Computed values

Crystal & Space group & Functional & Energy relative to the P3m1 order with 17% unlike pairs [meV/atom] \\
\hline
Mg$_{2}$ZnO$_{3}$ & P6$_{3}$mc & MACE-MPA-0 (machine-learned potential) & -2.508 \\
SnSiGe$_{2}$ & R3m & GFN1-xTB (tight binding) & -25.15 \\